DFT (PBEsol) run on BiSrSe₂F, two-dimensional crystal finished: electron affinity = 4.51 eV